First-principles data

crystal & space group & system & theory & result \\
\hline
double perovskite Ba₂CdWO₆ & - & - & HSE06 hybrid DFT & theoretical minimum direct band gap 4.74 eV \\
KCN & R3m & compare: mixture & GGA-PBE & DFT-PBE energy gap E_g 5.07 eV \\